beta-gallium oxide in C2/m, no. 12, F_O–N_O center, lowest-energy configuration for each charge state by r2SCAN meta-GGA (remark: the supercell may bias an open shell's anisotropy; not checked against measurements) → slope of the formation energy with tensile biaxial strain in the (001) plane (charge +1, Fermi level at the valence band top) -79 meV/%, slope of the formation energy with tensile strain under uniaxial stress along [100] (charge +1, Fermi level at the valence band top) -1 meV/%
IGZO in P2/m, no. 10, F_O–Fᵢ center, cation-ordered phase, lowest-total-energy configuration at each defect charge by DD-r²SCAN (remark: the supercell may bias an open shell's anisotropy; not checked against measurements) → slope of the formation energy with tensile biaxial strain in the (001) plane (charge +2, Fermi level at the valence band top) -107 meV/%, slope of the formation energy with tensile strain under uniaxial stress along [100] (charge +2, Fermi level at the valence band top) -45 meV/%
cubic yttrium oxide in Ia3̄, no. 206, point defect V_O, lowest-energy configuration for each charge state by DD-r²SCAN (remark: the supercell may bias an open shell's anisotropy; not checked against measurements) → slope of the formation energy with tensile biaxial strain in the (001) plane (charge +1, Fermi level at the valence band top, minimum over orientations) -10 meV/%, slope of the formation energy with tensile biaxial strain in the (001) plane (charge +1, Fermi level at the valence band top, maximum over orientations) -8 meV/%, slope of the formation energy with tensile strain under uniaxial stress along [110] (charge +1, Fermi level at the valence band top, minimum over orientations) -14 meV/%, slope of the formation energy with tensile strain under uniaxial stress along [110] (charge +1, Fermi level at the valence band top, maximum over orientations) 8 meV/%
α-quartz SiO2 in P3221, Y on Si's site, in its lowest form at each charge by HSE06 hybrid DFT (remark: the supercell may bias an open shell's anisotropy; not checked against measurements) → slope of the formation energy with tensile biaxial strain in the (001) plane (charge 0) -98 meV/%, slope of the formation energy with tensile strain under uniaxial stress along [100] (charge 0, minimum over orientations) -104 meV/%, slope of the formation energy with tensile strain under uniaxial stress along [100] (charge 0, maximum over orientations) 33 meV/%
alpha-alumina, F_O–V_O center, lowest-energy configuration for each charge state by DD-r²SCAN (remark: the supercell may bias an open shell's anisotropy; not checked against measurements) → slope of the formation energy with tensile biaxial strain in the (001) plane (charge 0) 0 meV/%, slope of the formation energy with tensile strain under uniaxial stress along [100] (charge 0, minimum over orientations) -28 meV/%, slope of the formation energy with tensile strain under uniaxial stress along [100] (charge 0, maximum over orientations) 51 meV/%
β-silicon nitride, point defect Y_Si, lowest-energy configuration for each charge state by r2SCAN meta-GGA (remark: the supercell may bias an open shell's anisotropy; not checked against measurements) → slope of the formation energy with tensile biaxial strain in the (001) plane (charge 0) -420 meV/%, slope of the formation energy with tensile strain under uniaxial stress along [100] (charge 0, minimum over orientations) -202 meV/%, slope of the formation energy with tensile strain under uniaxial stress along [100] (charge 0, maximum over orientations) -61 meV/%
cubic scandium oxide in Ia3̄, no. 206, point defect F_O, lowest-energy configuration for each charge state by HSE06 hybrid DFT (remark: the supercell may bias an open shell's anisotropy; not checked against measurements) → slope of the formation energy with tensile biaxial strain in the (001) plane (charge 0, minimum over orientations) -59 meV/%, slope of the formation energy with tensile biaxial strain in the (001) plane (charge 0, maximum over orientations) -43 meV/%, slope of the formation energy with tensile strain under uniaxial stress along [110] (charge 0, minimum over orientations) -27 meV/%, slope of the formation energy with tensile strain under uniaxial stress along [110] (charge 0, maximum over orientations) -7 meV/%
monoclinic zirconia, point defect Os_Zr, lowest-energy configuration for each charge state by DD-r²SCAN (remark: the supercell may bias an open shell's anisotropy; not checked against measurements) → slope of the formation energy with tensile biaxial strain in the (001) plane (charge +1, Fermi level at the valence band top) 156 meV/%, slope of the formation energy with tensile strain under uniaxial stress along [100] (charge +1, Fermi level at the valence band top) 41 meV/%
rock-salt magnesium oxide, point defect Nb_Mg, lowest-energy configuration for each charge state by DD-r²SCAN (remark: the supercell may bias an open shell's anisotropy; not checked against measurements) → slope of the formation energy with tensile biaxial strain in the (001) plane (charge +2, Fermi level at the valence band top, minimum over orientations) -151 meV/%, slope of the formation energy with tensile biaxial strain in the (001) plane (charge +2, Fermi level at the valence band top, maximum over orientations) -117 meV/%, slope of the formation energy with tensile strain under uniaxial stress along [110] (charge +2, Fermi level at the valence band top, minimum over orientations) -71 meV/%, slope of the formation energy with tensile strain under uniaxial stress along [110] (charge +2, Fermi level at the valence band top, maximum over orientations) -55 meV/%
hexagonal lanthanum oxide, point defect Ni_La, lowest-energy configuration for each charge state by r2SCAN meta-GGA (remark: the supercell may bias an open shell's anisotropy; not checked against measurements) → slope of the formation energy with tensile biaxial strain in the (001) plane (charge -2, Fermi level at the valence band top) -156 meV/%, slope of the formation energy with tensile strain under uniaxial stress along [100] (charge -2, Fermi level at the valence band top, minimum over orientations) -42 meV/%, slope of the formation energy with tensile strain under uniaxial stress along [100] (charge -2, Fermi level at the valence band top, maximum over orientations) -20 meV/%
rhombohedral lanthanum aluminate in R3̄c, no. 167, point defect V_O, lowest-energy configuration for each charge state by DD-r²SCAN (remark: rough, as the host's stress is far from linear; the supercell may bias an open shell's anisotropy; not checked against measurements) → slope of the formation energy with tensile biaxial strain in the (001) plane (charge +1, Fermi level at the valence band top) 26 meV/%, slope of the formation energy with tensile strain under uniaxial stress along [100] (charge +1, Fermi level at the valence band top, minimum over orientations) -25 meV/%, slope of the formation energy with tensile strain under uniaxial stress along [100] (charge +1, Fermi level at the valence band top, maximum over orientations) 22 meV/%
monoclinic hafnium oxide in P2₁/c, no. 14, point defect Cu_Hf, lowest-energy configuration for each charge state by HSE06 hybrid DFT (remark: the spin is unsure; the supercell may bias an open shell's anisotropy; not checked against measurements) → slope of the formation energy with tensile biaxial strain in the (001) plane (charge -1, Fermi level at the valence band top) 64 meV/%, slope of the formation energy with tensile strain under uniaxial stress along [100] (charge -1, Fermi level at the valence band top) -24 meV/%
ordered Hf₀.₅Zr₀.₅O₂ in Pc, no. 7, point defect Ge_Hf, ordered alloy, ground-state structure in each charge state by HSE06 hybrid DFT (remark: the supercell may bias an open shell's anisotropy; not checked against measurements) → slope of the formation energy with tensile biaxial strain in the (001) plane (charge +1, Fermi level at the valence band top) -3 meV/%, slope of the formation energy with tensile strain under uniaxial stress along [100] (charge +1, Fermi level at the valence band top) -45 meV/%
anatase (titanium dioxide), Al_Ti–V_O center, lowest-energy configuration for each charge state by DD-r²SCAN (remark: the supercell may bias an open shell's anisotropy; not checked against measurements) → slope of the formation energy with tensile biaxial strain in the (001) plane (charge +2, Fermi level at the valence band top) 7 meV/%, slope of the formation energy with tensile strain under uniaxial stress along [100] (charge +2, Fermi level at the valence band top, minimum over orientations) -53 meV/%, slope of the formation energy with tensile strain under uniaxial stress along [100] (charge +2, Fermi level at the valence band top, maximum over orientations) 59 meV/%
rutile GeO2 in P42/mnm, vacancy of Ge next to interstitial H, in its lowest form at each charge by DD-r²SCAN (remark: the supercell may bias an open shell's anisotropy; not checked against measurements) → slope of the formation energy with tensile biaxial strain in the (001) plane (charge -2, Fermi level at the valence band top) -218 meV/%, slope of the formation energy with tensile strain under uniaxial stress along [100] (charge -2, Fermi level at the valence band top, minimum over orientations) -65 meV/%, slope of the formation energy with tensile strain under uniaxial stress along [100] (charge -2, Fermi level at the valence band top, maximum over orientations) -49 meV/%
bixbyite indium oxide in Ia3̄, no. 206, point defect Mo_In, lowest-energy configuration for each charge state by r2SCAN meta-GGA (remark: the supercell may bias an open shell's anisotropy; not checked against measurements) → slope of the formation energy with tensile biaxial strain in the (001) plane (charge +2, Fermi level at the valence band top, minimum over orientations) -2 meV/%, slope of the formation energy with tensile biaxial strain in the (001) plane (charge +2, Fermi level at the valence band top, maximum over orientations) 32 meV/%, slope of the formation energy with tensile strain under uniaxial stress along [110] (charge +2, Fermi level at the valence band top, minimum over orientations) -17 meV/%, slope of the formation energy with tensile strain under uniaxial stress along [110] (charge +2, Fermi level at the valence band top, maximum over orientations) 16 meV/%
CaF2 in Fm-3m, Na on Ca's site, in its lowest form at each charge by HSE06 hybrid DFT (remark: the supercell may bias an open shell's anisotropy; not checked against measurements) → slope of the formation energy with tensile biaxial strain in the (001) plane (charge 0, minimum over orientations) -73 meV/%, slope of the formation energy with tensile biaxial strain in the (001) plane (charge 0, maximum over orientations) -10 meV/%, slope of the formation energy with tensile strain under uniaxial stress along [110] (charge 0, minimum over orientations) -21 meV/%, slope of the formation energy with tensile strain under uniaxial stress along [110] (charge 0, maximum over orientations) -3 meV/%